Calculated properties

BaAuBi (F-43m, No. 216); PBE; formation energy -0.69 eV per atom
CaRh2P2 (I4/mmm, No. 139); r²SCAN; formation energy -1.07 eV per atom
In2O3: In2O3 with 3 O removed, in charge state +2, structure 693f3b; r²SCAN; energy from the start -0.31 eV
MgAl6SiC4O4 (Pm, No. 6); r²SCAN; magnetic moment 0.00 μB per atom